Simulation summary

Formula & Space group & Case & Method & Remark & Result \\
\hline
ScZn$_2$Ga & P4/mmm, No. 123 & - & r²SCAN & - & density of electronic states g(E) within roughly 0.4 eV on either side of the Fermi level 0.504 states/eV per atom \\
Pd$_6$Cu$_2$Ge & C2/m, No. 12 & (001) facet, 15.4 Å film & HISS & - & density of electronic states g(E) within roughly 0.2 eV on either side of the Fermi level 0.259 states/eV per atom \\
TaOCl$_2$Br & C2/m, No. 12 & Se on the Cl site (SeCl) (2-fold site), 1 in 12 & optB88-vdW & - & net spin magnetisation per cell 1.001 Bohr magnetons; largest atomic spin magnetic moment 0.519 Bohr magnetons \\
Pt$_5$NiAs & Pmmm, No. 47 & Si on the As site (SiAs), 1 in 4 & r²SCAN & doubtful: the run may have ended in a false, metastable or unconverged electronic or spin state & ΔE$_{sub}$ -1.71 eV \\
copper(I) tetracyanoborate & P$\bar{4}$3m, No. 215 & - & r²SCAN & - & E$_{onset}$ (α = 10 μm⁻¹) 3.509 eV; R(589 nm) 10.53 %; optical constant n at 589 nm 1.961; absorption index k at 589 nm 0.000; optical constant n at 193 nm 1.747; absorption index k at 193 nm 0.201 \\
K$_2$H$_2$MnOF$_5$ & P2$_1$/m, No. 11 & P on the O site (PO), 1 in 4 & r²SCAN+rVV10 & not the ground state & net spin magnetisation per cell 17 Bohr magnetons; largest atomic spin magnetic moment 3.426 Bohr magnetons \\
ScIrGa$_2$ & Cmcm, No. 63 & (110) facet, 11.5 Å film & r²SCAN+rVV10 & - & density of electronic states g(E) within roughly 0.2 eV on either side of the Fermi level 0.459 states/eV per atom \\
scandium tantalate & Pmn2$_1$, No. 31 & (100) facet, 7.8 Å film & HSE06 & - & electron affinity χ 2.36 eV \\